compound  space group  method  result
Ni2RhSr  Pmmn, No. 59  DFT-r2SCAN  ωp 2.35 eV; Fermi velocity vF (rms) 2.04 ×10⁵ m/s; ρ0 × λ 22.8 ×10⁻¹⁶ Ω m²; minimum plasma energy ħω_p 0.95 eV; largest intraband plasma frequency 2.91 eV; ρ0λ along the best axis 14.2 ×10⁻¹⁶ Ω m²
CuNaPS4  I4/mcm, No. 140  DFT-r2SCAN  S NQCC (absolute value) 27.7 MHz; highest pure quadrupole resonance frequency of sulfur 14.7 MHz
MgTiIn2  P4/mmm  DFT-r2SCAN  formation energy per atom -0.21 eV atom⁻¹
EuCu2SiS4  I-42m  DFT-r2SCAN  E_VBM − E_VBM(opposite spin) 0.72 eV; E_CBM(opposite spin) − E_CBM 0.15 eV